Calculated properties

TlInS2 (space group No. 119) was studied in HSEsol, where its net spin moment equals 0.0 μB per atom.
Within DFT-r2SCAN, NbMn (space group No. 221) is found to have a net spin moment of 0.0 μB per atom.
Within r2SCAN+U, Cr2O3 (space group No. 182) is found to have a net spin moment of 0.0 μB per atom.
Within DFT-PBE, CrMnB2 (space group No. 26) is found to have a net spin moment of 0.6 μB per atom.
Within DFT-r2SCAN, Pd6In2B (space group I4/mmm) is found to have a net spin moment of 0.0 μB per atom.
K6Po2Te (space group No. 189) was studied in r2SCAN+rVV10, where its net spin moment equals 0.0 μB per atom.
TlPS3 (space group No. 71) was studied in DFT-PBE, where its net spin moment equals 0.0 μB per atom.
Within DFT-r2SCAN, Cs2Pd3ZrF12 (space group No. 166) is found to have a net spin moment of 0.1 μB per atom.
Li2UN2 (space group No. 141) was studied in DFT-PBE, where its net spin moment equals 0.4 μB per atom.
Within DFT-r2SCAN, KPdH2 (space group No. 123) is found to have a net spin moment of 0.0 μB per atom.
Li11Mn5SbO18 (space group No. 5) was studied in r2SCAN+U (remark: the magnetic order is undecided), where its net spin moment equals 0.4 μB per atom.
perovskite-type MnSiO3 was studied in r2SCAN+U, where its net spin moment equals 0.0 μB per atom.
Within DFT-r2SCAN, CuScSnSe3 (space group No. 63) is found to have a net spin moment of 0.0 μB per atom.
HgAu3AsO4 (space group No. 1) was studied in HSE06+D3, where its net spin moment equals 0.0 μB per atom.
NaPb2IO6 (space group No. 14) was studied in DFT-r2SCAN, where its net spin moment equals 0.0 μB per atom.
NaLi5B2N4 (space group No. 4) was studied in DFT-r2SCAN, where its net spin moment equals 0.0 μB per atom.
NiCoFe2Se8 (space group No. 2) was studied in r2SCAN+rVV10, where its net spin moment equals 0.2 μB per atom.
CsNdTe2 (space group P63/mmc) was studied in DFT-PBE (remark: 4f moments left out), where its net spin moment equals 0.0 μB per atom.
Within r2SCAN+rVV10, InSb-IV (space group Cmcm) is found to have a net spin moment of 0.0 μB per atom.
Within DFT-PBEsol, WCoB (space group No. 62) is found to have a net spin moment of 0.0 μB per atom.
Cs2InCrCl6 (space group Fm-3m) was studied in r2SCAN+U+rVV10, where its net spin moment equals 0.0 μB per atom.
Within DFT-r2SCAN, NaNi3O6 (space group C2/m) is found to have a net spin moment of 0.3 μB per atom.
Within r2SCAN+rVV10, CrSe (space group No. 131) is found to have a net spin moment of 2.0 μB per atom.
Within DFT-r2SCAN, LaPtSn (space group No. 36) is found to have a net spin moment of 0.0 μB per atom.